Calculated properties

Within r2SCAN meta-GGA, the 11 O atoms (those within 4 Å of the defect) at an O vacancy (charge +2; the missing O was bonded to 1 In, 1 Ga and 1 Zn; nearest metals Zn at 2.4 Å, In at 2.5 Å, Ga at 2.7 Å, Zn at 3.0 Å and In at 3.2 Å) in amorphous InGaZnO4 of low density (5.53 g/cm³) (remark: not checked against measurements; a learned potential made the glass; without the cell's charged background, about 0.2 eV higher per unit of positive charge) is found to have a mean O 1s ΔBE (initial state, same atoms, defective minus defect-free) of 0.13 eV.
O in an interstitial position (Oᵢ) in Al₃Zr (Pm3̄m) was studied in PBEsol + defect scattering theory (remark: not checked against measurements), where its dilute-limit defect resistivity per at.% equals 10.3 μΩ cm per at.%.
Within r2SCAN+SOC + Boltzmann transport with a constant mean free path, Pd₃Te₂ (Cmcm) (at the r2SCAN equilibrium geometry, lattice constants ordered a < c < b) (remark: the same calculation in r2SCAN missed its lab check; a component's sign depends on the scattering that is assumed; so anisotropic that a polycrystal's value can lie far from the mean) is found to have a low-field ordinary Hall constant at 295 K for a field applied along the a direction (positive if hole-like) of 2.46 ×10⁻¹⁰ m³/C, an initial slope dρ_H/dB of the ordinary Hall resistivity for B ∥ b at 295 K (negative if electron-like) of 0.252 ×10⁻¹⁰ m³/C, an initial slope dρ_H/dB of the ordinary Hall resistivity at 295 K for B ∥ c (negative if electron-like) of 1.95 ×10⁻¹⁰ m³/C and an orientationally averaged weak-field ordinary Hall coefficient at 295 K of 1.55 ×10⁻¹⁰ m³/C.
S substituting for one Si atom at a depth of 3.0 Å in Co/Si-terminated CoSi(100) was studied in BEEF-vdW on rescaled rev-vdW-DF2 geometries (remark: the same calculation in rev-vdW-DF2 missed its lab check on pure metals), where its energy of segregation from the corresponding site 4.4 Å deep to this site (negative if favorable) equals -0.19 eV.
Within RPBE//rev-vdW-DF2, Al(C2H5)3F adsorbed on Al-terminated Al3Ti(110) (remark: the same calculation in rev-vdW-DF2 missed its lab check) is found to have a formation energy referenced to solid Al and gas-phase CH₄, HF and H₂ of 3.32 eV.
Within r2SCAN meta-GGA, an O atom (bonded to 3 In; 2.85 Å from the defect) at an O vacancy holding one H (charge +1; as H on metal; the missing O was bonded to 3 In and 1 Zn; nearest metals Zn at 1.9 Å, In at 2.2 Å, In at 2.4 Å, In at 2.6 Å and In at 3.5 Å) in amorphous indium gallium zinc oxide with an atomic ratio of In:Ga:Zn = 2:1:1 (remark: not checked against measurements; a learned potential made the glass; without the cell's charged background, about 0.2 eV higher per unit of positive charge; with the core hole its sign may differ) is found to have a ΔEB(O 1s, initial state) with respect to the pristine-film O average of -0.33 eV and an O 1s binding energy shift in the initial-state approximation, relative to the same atom without the defect of 0.22 eV.
Within DFT (PBEsol), Cu₅₀Si₅₀ with an amorphous structure (formed by rapid cooling of the melt) (remark: a learned potential made the glass) is found to have a typical distance from each Cu atom to its closest Cu neighbor of 2.47 angstrom, a typical Cu→Si NN distance of 2.36 angstrom and a typical distance from each Si atom to its closest Si neighbor of 2.37 angstrom.
Within PBEsol on HSE06 geometries, a N–Sb defect pair (Nᵢ–Sb_Si) in Si (charge +1, spin 1/2, about Cs symmetry, nucleus: Si with 1 N at 1.73 Å and 2 Si at 2.29 Å, with the most spin) (remark: sensitive to the k-mesh) is found to have a Voronoi spin population of the atom of 0.278 electrons.
the Mo(110) surface reaction step MoOF₄(s) + AlH₂(s) → MoOF₃(s) + AlH₂F(s), with (s) denoting an adsorbed surface species was studied in harmonic transition-state theory on RPBE//rev-vdW-DF2, where its base-10 logarithm of the per-site forward rate constant in s⁻¹ at 200 °C and unit coverages equals 8.4, its base-10 logarithm of the per-site forward rate constant in s⁻¹ at 300 °C and unit coverages equals 9.1, its base-10 logarithm of the per-site forward rate constant in s⁻¹ at 400 °C and unit coverages equals 9.6 and its log10 of the backward rate constant in site⁻¹ s⁻¹ at 300 °C and unit coverages equals -6.5.
Within r2SCAN+rVV10, isolated tungsten atom on a free-standing hexagonal BN monolayer with a single nitrogen vacancy (as adsorbed, incident from above, supercell with 71 atoms in the sheet) is found to have a highest occupied molecular orbital (HOMO) energy with respect to the vacuum on the atom's side of the sheet of -4.30 eV and a LUMO energy relative to the vacuum level on the atom's side of -3.14 eV.
3-atom Au cluster on α-SiO₂(101) (cristobalite) with a surface F density of 4.9 nm⁻² (lowest-energy structure found, unreacted with the surface) was studied in DFT (PBEsol) (remark: the same calculation in r2SCAN+rVV10 missed its lab check), where its cluster binding energy per atom vs. separated adatoms on the surface (positive = bound) equals 1.38 eV, its detachment energy of one atom to an isolated adatom equals 1.38 eV, its E/atom above the bulk metal equals 2.24 eV and its energy released per atom on forming the adsorbed cluster from free gas-phase atoms (positive if exothermic) equals 1.49 eV.
Wᵢ diffusion in AlN (path: the lowest for long-range travel within one plane, charge +2) was studied in HSE06 hybrid DFT (remark: the supercell may bias an open shell's anisotropy; not checked against measurements), where its lowest eigenvalue of the saddle-point elastic dipole tensor relative to the orientation-averaged ground state (positive for lattice expansion) equals 0.0 eV, its second-largest eigenvalue of the migration dipole tensor P_sad − ⟨Pgs⟩, ground state averaged over its orientations, positive sign for dilation equals 11.0 eV and its maximum eigenvalue of the elastic dipole difference P_saddle − ⟨Pgs⟩, with ⟨ ⟩ the average over orientations (positive = expansive) equals 15.7 eV.